Within PBEsol, LuAP (LuAlO$_3$) in R3c, no. 161 (+1.6% biaxial strain in the (0001) plane, other dimensions held) is found to have a mean distance to the nearest neighbour of 1.962 Å and a shortest distance from Lu to its first shell of neighbours of 2.207 Å.

Within PBE+D3(BJ), WMoSe4 in P-6m2 (+2% biaxial strain in the (0001) plane, other dimensions held) is found to have a mean distance to the nearest neighbour of 2.546 Å, a shortest distance from Mo to its first shell of neighbours of 2.542 Å and a longest distance from Mo to its first shell of neighbours of 2.542 Å.

Zn3Se2Te in P-3m1 (on the lattice of Sn3Se2Te) was studied in r2SCAN, where its mean distance to the nearest neighbour equals 3.011 Å and its mean distance from the Zn site to its 6 nearest neighbours equals 3.072 Å.

ordered Sn$_{0.2}$Si$_{0.8}$C in I$\bar{4}$m2, no. 119 (+3.38% shear strain between [110] and [001]) was studied in PBE, where its mean distance to the nearest neighbour equals 1.922 Å, its shortest distance from Sn to its first shell of neighbours equals 2.124 Å and its longest distance from Sn to its first shell of neighbours equals 2.149 Å.

YGa2AlN4 in I-4m2 (on the lattice of YSc2AlN4) was studied in PBEsol, where its mean distance to the nearest neighbour equals 2.114 Å and its mean distance from the Ga site to its 6 nearest neighbours equals 2.260 Å.

HfSiC$_2$ in P3m1, no. 156 (on the lattice of TiSiC2) was studied in r2SCAN, where its mean distance to the nearest neighbour equals 1.903 Å and its mean distance from the Hf site to its 4 nearest neighbours equals 2.053 Å.

Within PBEsol, ordered FeSe$_{0.5}$Te$_{0.5}$ in P$\bar{6}$m2, no. 187 (+3% uniaxial strain along [1-100], other dimensions held) is found to have a mean distance to the nearest neighbour of 2.466 Å, a shortest distance from Te to its first shell of neighbours of 2.608 Å and a longest distance from Te to its first shell of neighbours of 2.625 Å.

Within rev-vdW-DF2, ordered Mg$_{0.5}$Cd$_{0.5}$O in P4mm, no. 99 (on the lattice of MgGeO2) is found to have a mean distance to the nearest neighbour of 1.999 Å and a mean distance from the Cd site to its 4 nearest neighbours of 2.207 Å.

Within PBEsol, CdSnS$_3$ in R32, no. 155 (+4.5% shear strain between [0001] and [11-20]) is found to have a mean distance to the nearest neighbour of 2.549 Å, a shortest distance from Cd to its first shell of neighbours of 2.535 Å and a longest distance from Cd to its first shell of neighbours of 2.882 Å.

AgIn3 in I4/mmm (+2% biaxial strain in the (001) plane, other dimensions held) was studied in PBEsol, where its mean distance to the nearest neighbour equals 3.185 Å, its shortest distance from Ag to its first shell of neighbours equals 3.185 Å and its longest distance from Ag to its first shell of neighbours equals 3.246 Å.

Within PBE, Fe8Co5Ni3 in P2/m (+1.6% biaxial strain in the (001) plane, other dimensions held) is found to have a mean distance to the nearest neighbour of 2.481 Å, a shortest distance from Co to its first shell of neighbours of 2.479 Å and a longest distance from Co to its first shell of neighbours of 3.118 Å.

ordered Mg$_{0.5}$Cd$_{0.5}$SnO$_3$ in R3, no. 146 (+3% biaxial strain in the (0001) plane, other dimensions held) was studied in PBE, where its mean distance to the nearest neighbour equals 2.136 Å, its shortest distance from O to its first shell of neighbours equals 2.112 Å and its longest distance from O to its first shell of neighbours equals 2.305 Å.

Within LDA, Ta$_3$VO$_{10}$ in Pm, no. 6 (on the lattice of Ta3NbO10) is found to have a mean distance to the nearest neighbour of 1.808 Å and a mean distance from the V site to its 5 nearest neighbours of 1.795 Å.

TaCoNiSi$_2$ in I$\bar{4}$m2, no. 119 (on the lattice of HfCoNiSi2) was studied in PBEsol, where its mean distance to the nearest neighbour equals 2.356 Å and its mean distance from the Ta site to its 16 nearest neighbours equals 2.940 Å.

Within r2SCAN, Na9Ga4 in Cmcm (+3% biaxial strain in the (001) plane, other dimensions held) is found to have a mean distance to the nearest neighbour of 2.905 Å, a shortest distance from Ga to its first shell of neighbours of 2.387 Å and a longest distance from Ga to its first shell of neighbours of 2.466 Å.

Within PBEsol, gallium phosphide (GaP) (+2% uniaxial strain along [110], other dimensions held) is found to have a mean distance to the nearest neighbour of 2.365 Å, a shortest distance from Ga to its first shell of neighbours of 2.365 Å and a longest distance from Ga to its first shell of neighbours of 2.380 Å.